Simulation summary

crystal, space group, case, functional, γ_surf [J/m²]
CoFe, Cmme, "(010) surface, 4.0 Å film", DFT (PBEsol), 2.58
PdNiF6 (palladium nickel fluoride), R-3, "(11-20) slab, film thickness 7.4 Å", r²SCAN+rVV10, 1.04